DFT results

La3PdGa3Ge2 (P-62m), Bi substituting for Ge, 25% Bi / SCAN+rVV10 / average DOS within approximately ±0.4 eV of the Fermi level 0.457 states/eV per atom
Sc₅Ag₄Al (P4/mmm), neutral aluminum vacancy defect (v_{Al}), 40-atom cell / DFT (PBEsol) / average DOS within approximately ±0.4 eV of the Fermi level 0.972 states/eV per atom
Ti2PtNiCu2Al2 (P-4m2), Mn substituting for Ti, 1 in 8 / DFT (PBEsol) / average DOS within approximately ±0.4 eV of the Fermi level 0.493 states/eV per atom / spin polarisation in the vicinity of the Fermi level 5.30 % / net spin magnetisation per cell 2.713 μ_B / largest on-site spin moment 3.358 μ_B
Rh₂Pd (P-3m1), substitutional zinc on the palladium site (Zn_{Pd}), 1 in 9 / DFT (PBEsol) / average DOS within approximately ±0.4 eV of the Fermi level 1.441 states/eV per atom
Ta₈PdIr₂₃ (P4/mmm) / HSE12s / average DOS within approximately ±0.4 eV of the Fermi level 0.248 states/eV per atom
Cs2KCdF6 (C2/m), neutral F vacancy (4-fold site), 30-atom cell / HSE03 / average DOS within approximately ±0.4 eV of the Fermi level 0.464 states/eV per atom
In₃B₂P₂As₃ (Cm), substitutional silicon on the arsenic site (Si_{As}) (next to 1 B), 1 in 9 / DFT (PBEsol) (remark: doubtful: it relaxed to a cell whose proportions differ from the given one's by over 8%) / average DOS within approximately ±0.4 eV of the Fermi level 0.120 states/eV per atom
cobalt orthotellurate (R3), substitutional strontium on the cobalt site (Sr_{Co}) (site 3 of 3), 1 in 12 / DFT (PBEsol) (remark: not the ground state) / average DOS within approximately ±0.4 eV of the Fermi level 0.760 states/eV per atom
ordered CuS₀.₅Te₀.₅ (I-42d), neutral sulfur on the tellurium site (S_{Te}), 32-atom cell / TASK / average DOS within approximately ±0.4 eV of the Fermi level 0.697 states/eV per atom
Hf₆ZrCN₆ (R3m) / r2SCAN meta-GGA / average DOS within approximately ±0.4 eV of the Fermi level 0.265 states/eV per atom
Sr₃Mg₂In₉ (C2/m), substitutional silver on the indium site (Ag_{In}) (8-fold site), 1 in 18 / rev-vdW-DF2 / average DOS within approximately ±0.4 eV of the Fermi level 0.360 states/eV per atom
AuCu₂Zn (Pmm2), substitutional indium on the zinc site (In_{Zn}), 1 in 8 / r2SCAN meta-GGA / average DOS within approximately ±0.4 eV of the Fermi level 0.281 states/eV per atom
PtPdNi₂SiGe₃ (Pm) / DFT-LDA / average DOS within approximately ±0.4 eV of the Fermi level 0.323 states/eV per atom
chromium titanium aluminium carbide (P6₃/mmc), substitutional silicon on the carbon site (Si_{C}), 1 in 16 / DFT (PBEsol) / average DOS within approximately ±0.4 eV of the Fermi level 0.671 states/eV per atom / spin polarisation in the vicinity of the Fermi level 9.97 % / net spin magnetisation per cell 8.236 μ_B / largest on-site spin moment 0.813 μ_B
La₉ScSn₂ (P4/mmm) / r2SCAN meta-GGA / average DOS within approximately ±0.4 eV of the Fermi level 1.280 states/eV per atom
Nb₆Mo₅Ge (C2/m), neutral germanium on the molybdenum site (Ge_{Mo}) (site 2 of 3), 24-atom cell / mTASK / average DOS within approximately ±0.4 eV of the Fermi level 0.510 states/eV per atom
MgAg3Ga3 (R-3) / HSE12s / average DOS within approximately ±0.4 eV of the Fermi level 0.210 states/eV per atom
Pt₂Ni₁₂Si₇ (P-6), neutral silicon vacancy defect (v_{Si}) (site 1 of 3), 42-atom cell / DFT (PBEsol) / average DOS within approximately ±0.4 eV of the Fermi level 0.548 states/eV per atom
TaPd₂ (Immm), substitutional antimony on the tantalum site (Sb_{Ta}), 1 in 9 / r2SCAN meta-GGA / average DOS within approximately ±0.4 eV of the Fermi level 0.556 states/eV per atom
YAuSi (P6₃mc), substitutional zirconium on the yttrium site (Zr_{Y}), 1 in 8 / WC / average DOS within approximately ±0.4 eV of the Fermi level 0.465 states/eV per atom
ScFe₃ (R-3m) / PBEsol+SOC / average DOS within approximately ±0.4 eV of the Fermi level 0.978 states/eV per atom / largest on-site spin moment 2.117 μ_B / maximum magnitude of the site-projected orbital moment 0.043 μ_B
NiAg₈ (I4/mmm), substitutional gold on the silver site (Au_{Ag}) (next to 10 Ag and 2 Ni), 1 in 24 / DFT (PBEsol) / average DOS within approximately ±0.4 eV of the Fermi level 0.426 states/eV per atom
MnGaGe (P4/nmm), Zn substituting for Ge, 1 in 8 / N12 / average DOS within approximately ±0.4 eV of the Fermi level 0.521 states/eV per atom / spin polarisation in the vicinity of the Fermi level -31.77 % / net spin magnetisation per cell 14.6 μ_B / largest on-site spin moment 1.886 μ_B
Zr4CN3 (P4/mmm) / r2SCAN meta-GGA / average DOS within approximately ±0.4 eV of the Fermi level 0.288 states/eV per atom